DFT results

BiSn3In (P21/m, No. 11)
functional: DFT (PBEsol)
mean density of states in a window of roughly ±0.2 eV centred on EF: 0.522 states/eV per atom
VRH shear modulus G: 10.87 GPa
polycrystalline Young's modulus (Hill): 30.26 GPa
Poisson's ratio (Voigt–Reuss–Hill average): 0.391
polycrystalline P-wave velocity: 2.709 km s⁻¹
isotropic aggregate VS: 1.144 km s⁻¹